First-principles data

Sr2ZrSnO6 in Amm2, #38 was studied in HSEsol, where its calculated bandgap energy equals 4.28 eV. AuInSbCl in Pmn21, #31 was studied in PBE+D3(BJ), where its calculated bandgap energy equals 0.00 eV. Within vdW-DF-C09, ordered AlTe0.5Se0.5 in R3m, #160 is found to have a calculated bandgap energy of 1.01 eV. TiMoN in Imma, #74 was studied in LAK, where its calculated bandgap energy equals 0.00 eV.